DFT results

Compound; Case; Method; Remark; Result
H-saturated Si(100)-(2×1) dimer surface, one H per dimer atom; reaction Si-H* + MoCl5 → Si-Cl* + MoHCl4 (ligand's swap with surface hydrogen), 1.18 nm² cell; transition-state theory on rev-vdW-DF2//r2SCAN+rVV10; not checked against measurements; "log10 of the rate coefficient in s⁻¹ for crossing the barrier out of the adsorbed state at 300 °C 6.6; log10 of the rate coefficient in s⁻¹ for crossing the barrier out of the adsorbed state at 400 °C 7.4"
α-cristobalite SiO2(101) with 4.9 single silanols per nm²; "etch step (*CH2)(*O)2SiF + HF(g) + H2O(g) → (*CH2)(*O)SiF2 + *OH + H2O(g) (HF breaking the Si-O back bond, with H2O as the proton's relay; CH2 in place of one of the site's O neighbours), 1.63 nm² cell"; transition-state theory on HSE06-D3(BJ)//r2SCAN+rVV10; "r2SCAN+rVV10 missed its lab check on barriers; the products lie above the transition state"; "common logarithm of the rate coefficient in s⁻¹ for crossing the barrier from the adsorbed state at 25 °C -15.1; common logarithm of the rate coefficient in s⁻¹ for crossing the barrier from the adsorbed state at 250 °C -4.0; common logarithm of the rate coefficient in s⁻¹ for crossing the barrier from the adsorbed state at 600 °C 1.8"
otherwise hydrogen-terminated Si(001) 2x1 surface; "reaction SnH4(g) → SnH3* + H* (dissociative adsorption; SnH3 goes to the Ge atom and H to the Si atom) at the two atoms of one dimer (bare Si and bare Ge), 2.36 nm² cell"; transition-state theory on HSE06-D3(BJ)//r2SCAN+rVV10; r2SCAN+rVV10 missed its lab check on barriers; "log10 of the rate coefficient in s⁻¹ for crossing the barrier out of the adsorbed state at 400 °C 11.5; log10 of the rate coefficient in s⁻¹ for crossing the barrier out of the adsorbed state at 600 °C 11.7; log10 of the rate coefficient in s⁻¹ for crossing the barrier out of the adsorbed state at 800 °C 11.8; log10 of the rate coefficient in s⁻¹ for crossing the barrier out of the adsorbed state at 1000 °C 11.9"